Calculated properties

* Ag4Au4Pt(100) slab [I4/mmm], 8.5 Å slab: PET-OMat-S (machine-learned potential) surface energy 0.93 J/m2
* Zr5P2Se4 [C2/m], Hf substituting for Zr (site 1 of 3), 1 in 15: HSE06+D3(BJ) substitution energy 0.54 eV
* Ag3Pt13 [P-6m2], Au-for-Pt substitution (next to 2 Ag and 10 Pt), sublattice concentration 1/26: r²SCAN substitution energy 0.20 eV
* silver metagermanate [Cmc21]: HSE (remark: doubtful: it relaxed to a cell whose proportions differ from the given one's by over 8%) volume 15.1 Å³/atom
* molybdenum, Ti substitutional, sublattice concentration 1/32: r²SCAN lattice constant a 3.150 Å, mean distance from the doped site to its 8 nearest neighbours 2.744 Å, change in volume per atom -0.066 %
* AuNb3 [Pm-3n]: optB88-vdW density of states within about 0.4 eV of the Fermi level 1.190 states/eV per atom
* BiInTlLaSe4 [P2/m]: HSE calculated band gap 0.66 eV
* GaZnBa(11-20) slab [P63/mmc], 8.7 Å slab: HSE (remark: doubtful: it includes the strain energy of another functional's geometry) surface energy 0.68 J/m2
* Ag3Pt2(10-11) slab [R-3m], 7.2 Å slab: HSE12s density of states within about 0.2 eV of the Fermi level 0.379 states/eV per atom
* Cd3Pb4Te3Se4 [Cm]: r²SCAN calculated band gap 0.56 eV
* Cs4Sb2O5 [Cm], neutral Sb vacancy (site 2 of 2), 44-atom cell: r²SCAN net spin moment of the cell 1 μB, largest spin moment on one atom 0.929 μB
* Zn2Cd5Se3Te4 [P1]: r²SCAN calculated widest gap near the Fermi level 1.036 eV, calculated gap between filled and empty levels 1.036 eV